rev-vdW-DF2 run on β-SnSe finished: formation energy = -0.47 eV/atom [experiment: formation enthalpy -94.5 kJ/mol, or -0.49 eV/atom (β, 298 K)]